## V3W3N4 (P4mm)
HSE06 results
calculated band gap Eg: 0.00 eV